* zinc blende gallium(III) arsenide in F-43m, N-S pair (N_As–S_As), charge 0, spin 1/2, about Cs symmetry, nucleus: Ga with 4 As at 2.45 to 2.47 Å, 4.36 Å from the atom with the most spin, mean of 2 alike: DD-PBE0 on HSE06 geometries (remark: this charge is never the stable one; probably depends on the cell's size; the isotropic part lacks core polarization) ⁶⁹Ga isotropic hyperfine coupling 86.0 MHz, axial hyperfine coupling constant b of ⁶⁹Ga (with A∥ = a + 2b) 2.39 MHz
* uncovered (111) face of iridium, O atom (bonded to C and Ti, and to Ir of the surface; one of 3 alike) of intact adsorbed Ti(OiPr)4, adsorption density 0.63 nm⁻²: RPBE ΔSCF on r2SCAN+rVV10 geometries (remark: its lab check passed, but had no case like this) binding energy of the O 1s photoemission line (zero at the Fermi level, calibrated using one measured line) 531.35 eV
* Sn at the [1-10]-tilt Σ11 (113) symmetric grain boundary in fcc Rh, sitting substitutionally on Rh positions, solute excess counted as 8.35 solute atoms per nm²: r²SCAN shortest tin-tin distance 2.69 Å, minimum Sn–Rh separation 2.77 Å, net atomic charge of the Sn solute from Bader analysis 0.66 e, extra boundary-normal displacement of the grains compared with the clean boundary (positive = expansion) 0.27 Å
* α-aluminium oxide, C-C pair (C_O–C_O), charge 0, spin 1, about C1 symmetry, nucleus: Al with 5 O at 1.86 to 2.02 Å and 1 C at 2.05 Å, 2.95 Å from the atom with the most spin: HSE06 ²⁷Al C_Q -5.04 MHz, η_EFG 0.72, atomic spin population (Voronoi partitioning) 0.080 electrons, net s-electron spin within the atom's projector augmented-wave sphere 0.021 electrons, PAW-sphere p spin population of the atom 0.028 electrons, d-projected spin magnetization within the atom's PAW sphere 0.012 electrons
* second TS in the H3O⁺-mediated acidic hydrolysis of the Si-O linkage of SiH(GeH3)2-OH, a SiGe cluster, in water, 3 further explicit waters, etchant at 1 mol/L, associative path; at this point: Si-O breaks and H transfer: ωB97M-V/SMD//B3LYP-D4 Si-O Wiberg bond order (bond to the leaving group) 0.18, q_IAO(central Si) 0.68 e, intrinsic atomic orbital (IAO) charge of the departing oxygen -0.74 e
* ligand redistribution ScH2Cl(g) + AlH3(g) → ScH3(g) + AlH2Cl(g): collision-limit rate theory on ωB97M-V//ωB97X-D3(BJ) (remark: not checked against measurements; no saddle was found, and the real rate may be far lower; the pair may be trapped as a complex) upper limit to log10 of the reaction efficiency k/k_coll at 100 °C (high-pressure limit) -9.2, upper limit to log10 of the reaction efficiency k/k_coll at 200 °C (high-pressure limit) -7.3, upper limit to log10 of the reaction efficiency k/k_coll at 300 °C (high-pressure limit) -6.0, upper limit to log10 of the reaction efficiency k/k_coll at 400 °C (high-pressure limit) -5.1
* clean InN(0001) surface with indium adatoms in a (2×2) arrangement, reaction GeH4(g) → GeH3* + H* (dissociative adsorption; GeH3 goes to the In rest atom and H to the In adatom) at an adatom and the nearest rest atom (bare In and bare In), 1.30 nm² surface cell: RPBE//r2SCAN+rVV10 (remark: r2SCAN+rVV10 missed its lab check on barriers; its electronic state is in doubt; the path was followed in a higher electronic state; the surface has already gained unpaired spins) energy barrier measured from the adsorbed state 0.73 eV, effective energy barrier (largest climb from any state to any later state on the path) 0.82 eV
* amorphous In-Ga-Zn oxide (In:Ga:Zn = 2:1:3), Zn atom (bonded to 4 O; 3.56 Å from the defect) at an O vacancy holding two H (charge 0; as two H on metals; the missing O was bonded to 2 In and 2 Zn; nearest metals In at 2.2 Å, In at 2.2 Å, Zn at 2.4 Å, Zn at 3.1 Å and Zn at 3.1 Å): r²SCAN (remark: such values missed their lab check; a learned potential made the glass) ⁶⁷Zn quadrupolar coupling constant C_Q 22.3 MHz, quadrupolar asymmetry 0.81
* Al_Ga-F complex near the a-HfO2/a-InGaZnO4 interface, a-InGaZnO4 side of interface 1, d = 2.9 Å: HSE06 (remark: one site in one model; a metastable level; its depth differs with its charge; this method missed its lab check) defect level (0/-1) above E_V of a-InGaZnO4 0.98 eV
* amorphous In-Zn oxide (In:Zn = 5:1), O atom (bonded to 4 In; 2.25 Å from the defect) at an O vacancy (charge 0; the missing O was bonded to 3 In; nearest metals In at 1.6 Å, In at 1.7 Å, In at 2.0 Å and In at 3.8 Å): HSE06 on r2SCAN geometries (remark: such values missed their lab check; a learned potential made the glass) ¹⁷O NMR quadrupolar coupling parameter C_Q -2.12 MHz
* InAlP2 in P-4m2, Nb on Al's site: HSE06 (remark: less sure for a partly filled d or f shell) (+/0) CTL above the VBM 0.79 eV, (+/0) CTL below the CBM 1.48 eV, (0/−) CTL above the VBM 2.09 eV, (0/−) CTL below the CBM 0.17 eV
* Nb2O5 in the amorphous state, one triplet O2 molecule, solute at rest in its lowest-energy site in one amorphous cell, centred 1.17 Å from the nearest atom of the solute-free host, minimum solute–host separation r(O–O) = 2.67 Å: r2SCAN+rVV10 (remark: a learned potential made the glass; bonds of the glass change; the search can miss sites where the gas takes an electron or reacts; counted from a lower form of the glass) net charge of the molecule from Bader analysis -0.06 e, molecular spin moment ratio μ_mol/μ_free 0.97, intramolecular bond length 1.226 Å, largest single-atom displacement of the glass network 2.61 Å, deformation energy of the glass 0.06 eV
* reaction Al(N(CH3)2)(acac)* → Al(acac)* + N(CH3)2* on Al-terminated Ni2Al3(10-11), acac: acetylacetonate: harmonic transition-state theory on rev-vdW-DF2 (remark: this method missed its lab check on barriers) log10 of the forward rate constant in s⁻¹ at 200 °C 6.8, log10 of the forward rate constant in s⁻¹ at 300 °C 8.0, log10 of the forward rate constant in s⁻¹ at 400 °C 8.9, log10 of the reverse rate constant in s⁻¹ at 300 °C, per site at unit coverages 7.8
* inward migration of fluorine at the Ni/Si-terminated (010) surface of NiSi, axes b < a < c, the most weakly bound atom of an adsorbed layer of 5.2 F atoms/nm² (3 per cell), with the others left on the surface, from its most stable site up to 2.15 Å deep to that 2.15 to 4.3 Å deep: rev-vdW-DF2 + harmonic transition-state theory (remark: not checked against measurements; a host atom moved far off its site; metastable, as a structure with a displaced host atom lies lower; a whole plane shifted sideways, so it may depend on the slab's size) log₁₀ k (T = 200 °C, k in s⁻¹) -1.0, log₁₀ k (T = 300 °C, k in s⁻¹) 1.4, log₁₀ k (T = 400 °C, k in s⁻¹) 3.0
* N on O's site near the interface of amorphous Al2O3 on amorphous InGa3Zn2O8, 1.2 Å into the amorphous Al2O3 from interface 1, at a site bonded to 2 Al + 1 Ga: HISS (remark: one site in one model; not converged with the cell's size; the same calculation in HSE06 missed its lab check) defect level (+1/0) above E_V of a-InGa3Zn2O8 2.26 eV
* amorphous HfO2 on amorphous In3GaZn2O8, O vacancy with added 2 H (charge +4; 0.3 Å into the amorphous In3GaZn2O8 from the interface; nearest its centre are O at 1.1 Å, Zn at 1.3 Å and H at 2.4 Å) in a stack: PBEsol on HSE06 geometries (remark: atoms' shifts narrowly missed their lab check; one small model of the interface; includes a wider rearrangement of the stack; the passivant doesn't stay bonded at the defect) defect-induced Hf 4f BE shift in the initial-state approximation (one atom, 5.1 Å from the defect center) 0.74 eV
* nitrogen substituting for oxygen near the interface of amorphous HfO2 on amorphous InGa3Zn2O8, 2.3 Å deep in the a-InGa3Zn2O8 layer measured from interface 1, bonded to 2 Ga and 1 In: TASK (remark: one site in one model; includes a wider rearrangement of the stack; not converged with the cell's size; the same calculation in HSE06 missed its lab check) defect level (+1/0) above E_V of a-InGa3Zn2O8 1.17 eV, defect level (0/-1) above E_V of a-InGa3Zn2O8 1.33 eV
* single Sr atom on freestanding 1T-HfS2 monolayer with one S vacancy in the top S layer: RPBE on r2SCAN+rVV10 geometries (remark: the same calculation in r2SCAN+rVV10 missed its lab check; the path didn't fully converge) transition-state energy for penetration relative to the free atom 0.53 eV, energy change from an adatom on the pristine sheet to the transition state for crossing the sheet 3.43 eV
* 4H-carborundum, P-N pair (P_Si–N_i), 4H polytype, charge +1, C1 symmetry, local vibrational mode: the 3rd highest of 4: r²SCAN (remark: may lie within the host's longitudinal optical band) harmonic vibrational frequency 1009 cm⁻¹, ν̃_harm (¹⁴N → ¹⁵N at the defect's N) 985 cm⁻¹
* a-Si2N2O bearing 1.7 NH2, 3.4 OH and 3.4 NH nm⁻², after adsorption of 3.4 HCl nm⁻², 1.18 nm² surface cell: r2SCAN+rVV10 (remark: a rebuilt layer, which a real surface needn't reach; one patch of a glass that a learned potential made; the starting surface has a lower form) mean net atomic charge (Bader) of added H with 1 N neighbours 0.48 e, ⟨d(H–N)⟩ for added H bonded to 1 N 1.044 Å
* cobalt disilicide (CoSi2), open ledge with line direction [11-2] on the (111)-oriented surface, fluorite-type, no reconstruction, one-trilayer-high step from the (597) vicinal surface, 13.2 Å wide terraces with full Si-Co-Si termination, edge termination ranked third in stability by PBEsol at the midpoint of the chemical potential range, minimum coordination number 4 (on Co), Si-deficient by 1 atom per period with respect to the crystal and its terraces: PBEsol (remark: the same calculation in r2SCAN+rVV10 missed its lab check) step energy per repeat unit at the midpoint of the pure-element chemical potential limits 2212 meV, formation energy per unit length of step edge (chemical potentials centered between the pure-element bounds) 340.0 meV/Å, ledge energy per edge period in equilibrium with a pure cobalt reservoir 1775 meV, ledge energy per edge period in equilibrium with a pure silicon reservoir 2650 meV
* a single Ge adatom on Mo(100): transition-state theory on PBEsol (remark: the same calculation in r2SCAN+rVV10 missed its lab check on barriers; the prefactor is assumed, and may be tenfold off) site-exchange rate per path with a top-layer atom, 25 °C 3e-19 s⁻¹, site-exchange rate per path with a top-layer atom, 100 °C 5.8e-13 s⁻¹, site-exchange rate per path with a top-layer atom, 250 °C 8.3e-06 s⁻¹, site-exchange rate per path with a top-layer atom, 400 °C 0.078 s⁻¹
* stepped Pt(100) surface with a single Sn adatom at a close-packed step: transition-state theory on RPBE with r2SCAN+rVV10's prefactor (remark: the same calculation in r2SCAN+rVV10 missed its lab check on barriers) step-down hop rate per path at 25 °C 0.12 s⁻¹, step-down hop rate per path at 100 °C 58 s⁻¹, step-down hop rate per path at 250 °C 64000 s⁻¹, step-down hop rate per path at 400 °C 3.1e+06 s⁻¹
* RhSi in Pnma, Ni on Rh's site, rich limits set by the pure elements or spontaneous vacancies, ignoring other compounds: r²SCAN (remark: not checked against measurements) Ni impurity formation energy in the Rh-rich limit, referenced to bulk Ni 0.81 eV, Ni impurity formation energy in the Si-rich limit, referenced to bulk Ni -0.89 eV
* AlN in the amorphous state, reaction Al-N + H2S → Al-SH + H-N of one molecule with one Al-N bond, a single typical 1.87 Å bond between the attacked Al (bound to 4 N) and the leaving N (bound to 3 Al, angles to the bond 110° and 114°): PBE0-D3(BJ) on r2SCAN+rVV10 geometries (remark: a learned potential made the glass; the molecule falls apart with no barrier; the attacked bond doesn't fully break) calculated product-state energy gap of the cell at the Gamma point 3.78 eV
* otherwise unpassivated GaN(10-10) surface, reaction NH3(g) + CH3* → NH2* + CH4(g) (exchange with a surface group; the molecule's H atom bonds to the surface group's C atom, and the rest of the molecule stays on the surface) at a surface Ga atom, with an H-terminated N neighbour, 1.32 nm² supercell: r2SCAN+rVV10 (remark: the saddle covers only a later part of the step) Bader partial charge of the reacting gallium atom at the transition state 1.70 e, Bader partial charge of the reacting carbon atom at the transition state -0.44 e, Bader partial charge of the reacting nitrogen atom at the transition state -1.25 e, Bader partial charge of the reacting hydrogen atom at the transition state 0.37 e
* baddeleyite-type hafnium dioxide, S-Sn pair (S_O–Sn_Hf), charge +1, spin 1/2, on the O site with 3 Hf at a mean 2.08 Å, about C1 symmetry, nucleus: Hf with 6 O at 2.03 to 2.23 Å and 1 S at 2.82 Å, 2.82 Å from the atom with the most spin: DD-PBE0 on HSE06 geometries (remark: this charge is never the stable one) atomic spin population (Voronoi partitioning) 0.033 electrons
* amorphous In-Ga-Zn oxide (In:Ga:Zn = 4:1:1), O atom (bonded to 2 In and 1 Ga; 3.01 Å from the defect) at an O vacancy with one H 4.0 Å away (charge -1; as H on metal; the missing O was bonded to 4 In; the metals nearest to the vacant site are In at 1.7 Å, In at 1.9 Å, In at 2.0 Å, Zn at 3.7 Å and Ga at 3.8 Å): r²SCAN (remark: not checked against measurements; a learned potential made the glass; metals trap two of the electrons, and in HSE06 such forms are almost never as stable as charge +1; without the cell's charged background, about 0.2 eV higher per unit of positive charge; with the core hole its sign may differ) initial-state ΔBE(O 1s) vs. the O mean in the defect-free film 0.08 eV, O 1s binding energy shift without final-state effects, relative to the same atom in the absence of the defect -0.24 eV
* gas-phase ligand exchange Sc(Me-amd)3 + BH3 → ScH(Me-amd)2 + BH2N(C(CH3)(NCH3))(CH3), Me-amd: N,N'-dimethylacetamidinate: ωB97M-V//ωB97X-D3(BJ) κ_Eck at 100 °C for the highest-lying TS 1, κ_Eck at 200 °C for the highest-lying TS 1, κ_Eck at 300 °C for the highest-lying TS 1, κ_Eck at 400 °C for the highest-lying TS 1
* reaction Hf(NH2)Cp2Cl2* → Hf(HCl)Cp2(NH)Cl* on Hf/N-terminated HfN(100): r2SCAN+rVV10//rev-vdW-DF2 (remark: this method puts whole depositions too far uphill; an adsorbate's ring lies on the surface, and has nearly left its metal) ΔE of reaction with adsorbates at infinite separation 1.68 eV
* amorphous Al2O3 on β-Ga2O3(-201), O atom (bonded to 3 Ga at 1.89 to 1.93 Å; 2.5 Å from the defect's centre; 6.1 Å into the β-Ga2O3 from the other interface) at an O vacancy (charge +2; 6.0 Å into the β-Ga2O3 from the interface) in a stack: PBEsol ΔSCF on HSE06 geometries (remark: atoms' shifts narrowly missed their lab check; one small model of the interface; the glass has partly ordered) O 1s CLS vs. the same atom with the defect absent 0.88 eV, initial-state term of ΔE_B(O 1s) relative to the same atom in the defect-free model 0.94 eV, final-state term of ΔE_B(O 1s) relative to the same atom in the defect-free model -0.06 eV
* Si atom dissolved interstitially in amorphous W64B20N16, initially placed in the largest voids and relaxed, averaged over sites: r²SCAN (remark: this method missed its lab check; a learned potential made the glass; a lower path may be missing; single hops understate the barrier to diffusion) min E_m (single hop) 1.69 eV, solution energy at the easiest hop's saddle against bulk Si 1.72 eV